Computed values

- RuNiAl2 [Fm-3m]: r2SCAN bulk modulus 199 GPa
- Ta4MoWCo2 [P4/mmm], +1.5% biaxial strain in the (110) plane: PBE strain normal to the (110) plane -1.277 %
- tetragonal HfO₂ [P4₂/nmc, no. 137]: PBE theoretical band gap 4.62 eV [lab value: HfO2 (monoclinic, P21/c): band gap 6.0 eV (approximate)]
- tetragonal Cs₄TiSnCl₁₂ [P4/mmm, no. 123]: GLLB-SC (remark: doubtful) hole mass (harmonic mean over directions) 2.433 m_e